Simulation summary

Within r²SCAN+D3(BJ)-ATM, Y₃Sb₂Se in No. 164 (remark: doubtful: it includes the strain energy of another functional's geometry) is found to have a heat of formation of -1.6 eV per atom.